| crystal | symmetry | system | method | remark | ionisation energy [eV] |
|---|---|---|---|---|---|
| Ge₆SnSe₈ | - | sheet | HSE06 | - | 5.8 |
| AgAt | F-43m | (110) surface, 14.1 Å film | r2SCAN+D3(BJ) | doubtful: the cells may differ in a second way, such as a distortion that only some of them made, so their differences needn't come from the stated change | 5.8 |
| monoclinic InZnAgSe₃(010) | Cm | film 4.1 angstroms in thickness | BEEF-vdW | - | 5.7 |
| Sn₂S₃Se | - | sheet | r2SCAN+D3(BJ)-ATM | - | 6.8 |
| rhombohedral Sn₂CdPb₂S₅(112̄0) | R3̄m | film 4.1 angstroms in thickness | HSE06 | - | 5.3 |
| PbI2 | P3m1 | sheet, 1 layer | MGGAC | - | 6.9 |
| Ba2Cu2O3 | - | (100) film, about 13 Å thick (on the ordered crystal's own axes), with Sr for the outermost Ba | rev-vdW-DF2 | - | 4.1 |
| tetragonal Al₄GaN₅(100) | I4̄ | film 13.9 angstroms in thickness | rev-vdW-DF2 | - | 5.9 |